ωB97M-V//ωB97X-D3(BJ) gives the HfClBr + Br⁻ channel of DEA to gaseous HfClBr2 (remark: not checked against measurements; spin-contaminated) a 0 K thermochemical threshold energy of 1.04 eV.

PBE0-D3(BJ)//ωB97X-D3(BJ) gives the gas-phase dissociative ionization e⁻ + As(SiH3) → As + SiH3⁺ + 2 e⁻ (remark: not checked against measurements) a 0 K thermochemical threshold energy of 10.69 eV.

B2GP-PLYP-D3(BJ)//ωB97X-D3(BJ) gives the gas-phase ion-pair formation e⁻ + CH2NH2 → NH2⁻ + CH2⁺ + e⁻ (parent molecule: aminomethyl radical) (remark: not checked against measurements) a 0 K thermochemical threshold energy of 13.91 eV.

PBE0-D3(BJ)//ωB97X-D3(BJ) gives the gas-phase dissociative electron attachment e⁻ + CF2=CFCH=CH2 → CF2CFCHCH + H⁻ (parent molecule: 1,1,2-trifluoro-1,3-butadiene) (remark: not checked against measurements) a 0 K thermochemical threshold energy of 4.10 eV.